## α-cristobalite SiO2(101) with 4.9 single silanols per nm², C atom (in C4H12NSi; bonded to N and 3 C) of the adsorbed product of the step O-H* + SiH2(NHtBu)2 → O-SiH2(NHtBu)* + tBuNH2, coverage 0.61 per nm²
r²SCAN ΔSCF on r²SCAN+rVV10 geometries results
remark: not checked against measurements; the product may have lower forms
core-level C 1s binding-energy shift (relative to C bonded to N and 3 C in gaseous SiH2(NHtBu)2): 0.26 eV

## surface-fluorinated (-111)-oriented monoclinic HfO2 (fluorine areal density 18.3 nm⁻²), C atom (bonded to H, O and 2 C) of intact adsorbed AlMe2(OiPr), surface concentration Γ = 0.76 nm⁻²
r²SCAN ΔSCF on r²SCAN+rVV10 geometries results
remark: not checked against measurements; the surface is metastable, as it has a lower form; a bond of the surface opens
ΔEB(C 1s) relative to C bound to H, O and 2 C in the free Me2Al(OiPr) molecule: 1.93 eV
initial-state part of the C 1s shift (relative to C bonded to H, O and 2 C in gaseous AlMe2(OiPr)): 2.85 eV
C 1s CLS, final-state (screening) term, relative to C bonded to H, O and 2 C in gaseous AlMe2(OiPr): -0.92 eV